Simulation summary

1. Bi5Se5S2 [C2/m, no. 12], (001) slab: r2SCAN H2O adsorption energy ΔE_ads in the molecular state from r2SCAN -0.39 eV
2. LuIn2 [Cmmm, no. 65], (131) slab: r2SCAN H2O adsorption energy ΔE_ads in the molecular state from r2SCAN -0.92 eV
3. Co3Al2Si [P4/mmm], (103) surface: r2SCAN H2O adsorption energy ΔE_ads in the molecular state from r2SCAN -0.35 eV
4. Sc6CoRu5 [Immm, no. 71], (011) slab: r2SCAN H2O adsorption energy ΔE_ads in the molecular state from r2SCAN -1.02 eV
5. PdZnIn [Cmcm, no. 63], (130) slab: r2SCAN H2O adsorption energy ΔE_ads in the molecular state from r2SCAN -0.27 eV
6. HfBe2 [P6/mmm, no. 191], (10-11) slab: r2SCAN H2O adsorption energy ΔE_ads in the molecular state from r2SCAN -1.12 eV
7. In4SbTe3 [I4/mmm, no. 139], (100) slab: r2SCAN H2O adsorption energy ΔE_ads in the molecular state from r2SCAN -0.36 eV
8. ScTi9N9 [P-1, no. 2], (-121) slab: r2SCAN H2O adsorption energy ΔE_ads in the molecular state from r2SCAN -0.69 eV
9. MoIr3 [P6_3/mmc, no. 194], (0001) slab: r2SCAN H2O adsorption energy ΔE_ads in the molecular state from r2SCAN -0.81 eV
10. δ-AuSn [P6_3/mmc, no. 194], (10-10) slab: r2SCAN H2O adsorption energy ΔE_ads in the molecular state from r2SCAN -0.25 eV
11. ordered Hf2.5Zr1.5N [Ibam, no. 72], (021) slab: r2SCAN H2O adsorption energy ΔE_ads in the molecular state from r2SCAN -0.84 eV
12. Ti2Ge [P-62m, no. 189], (11-21) slab: r2SCAN H2O adsorption energy ΔE_ads in the molecular state from r2SCAN -1.23 eV
13. Ti3W [P21/m], (001) surface: r2SCAN H2O adsorption energy ΔE_ads in the molecular state from r2SCAN -0.85 eV
14. AgSn2As3 [Cc, no. 9], (010) slab: r2SCAN H2O adsorption energy ΔE_ads in the molecular state from r2SCAN -0.68 eV
15. GdMgIn [P-62m, no. 189], (11-21) slab: r2SCAN H2O adsorption energy ΔE_ads in the molecular state from r2SCAN -0.91 eV
16. PtTi3N2 [P63/mmc], (10-10) surface: r2SCAN H2O adsorption energy ΔE_ads in the molecular state from r2SCAN -0.88 eV